With PBE+D3(BJ), we obtain for PtNbSSe3 (space group P3m1, trigonal) an electronic density of states near the Fermi level (within about 0.4 eV) of 0.420 states/eV per atom.
With PBEsol, we obtain for rutile-type ruthenium dioxide ((001) biaxial strain, ε_∥ = +1%) an electronic density of states near the Fermi level (within about 0.4 eV) of 0.680 states/eV per atom.
With r²SCAN, we obtain for a copper atom occupying a cobalt lattice site (6-fold site) in NiPdCo2Ge4 (space group Pm, monoclinic) (doped with 25% copper) an electronic density of states near the Fermi level (within about 0.4 eV) of 0.337 states/eV per atom.
With PBE+D3(BJ), we obtain for Nb substituting for Ta (site 2 of 2) in HfZrTa2Te8 (space group P2/m) (1 in 4) an electronic density of states near the Fermi level (within about 0.4 eV) of 0.476 states/eV per atom.
With r2SCAN+SOC, we obtain for a neutral vanadium vacancy defect in VNb2HfC4 (space group R3m, rhombohedral) (32-atom supercell) an electronic density of states near the Fermi level (within about 0.4 eV) of 0.317 states/eV per atom.
Calculations on K6CTe (space group C2/m, monoclinic) with RPBE (remark: doubtful: it relaxed to a cell whose proportions differ from the given one's by over 8%) yield an electronic density of states near the Fermi level (within about 0.4 eV) of 0.555 states/eV per atom.
Calculations on a chlorine atom occupying a selenium lattice site (next to 6 W) in WTiBSe (space group P-6m2, hexagonal) (1/8 substitution) with PBEsol yield an electronic density of states near the Fermi level (within about 0.4 eV) of 0.433 states/eV per atom.
With LAK, we obtain for a manganese atom occupying a ruthenium lattice site in AlAgRhRu (space group F-43m, cubic) (1/8 substitution) an electronic density of states near the Fermi level (within about 0.4 eV) of 0.804 states/eV per atom, an electron spin polarization in an energy window around E_F of -26.15 %, a net μ_spin per cell of 10.56 μB and a max. atomic spin moment m_s of 4.093 μB.
Calculations on Mo2WNbSe8 (space group Pmm2, orthorhombic) with LDA yield an electronic density of states near the Fermi level (within about 0.4 eV) of 0.292 states/eV per atom.
With SCAN, we obtain for Sc substituting for Ta in HfTaC2 (space group R-3m) (25% Sc) an electronic density of states near the Fermi level (within about 0.4 eV) of 0.191 states/eV per atom.
With LDA, we obtain for a neutral germanium-on-palladium antisite in PdIrGe (space group P4/nmm, tetragonal) (24-atom supercell) an electronic density of states near the Fermi level (within about 0.4 eV) of 0.513 states/eV per atom.
Calculations on L10 ZnPt with PBE yield an electronic density of states near the Fermi level (within about 0.4 eV) of 0.225 states/eV per atom.